Calculations on V_O + 2 N (replacing 2 O beside the vacancy) near the a-InGaZnO4/a-SiO2 interface (model no. 2) (at a depth of 0.4 Å in amorphous SiO2 from interface 1) with HSE (remark: one site in one model; shallow levels aren't counted; a nearby site is lower; a lower state of another sort isn't counted; includes a wider rearrangement of the stack) yield a q(EF = E_VBM), a-InGaZnO4 of 1 e and a stable charge q with the Fermi energy at the amorphous InGaZnO4 conduction-band edge of 0.00 e. Calculations on oxygen-vacancy–hydrogen complex near the interface of an amorphous Al2O3 film on amorphous InGaZnO4 (at a depth of 0.7 Å in amorphous InGaZnO4 from interface 2) with TASK (remark: one site in one model; shallow levels aren't counted; the passivant doesn't stay bonded at the defect) yield a q(EF = E_VBM), a-InGaZnO4 of 3 e and a stable charge q with the Fermi energy at the amorphous InGaZnO4 conduction-band edge of 1 e.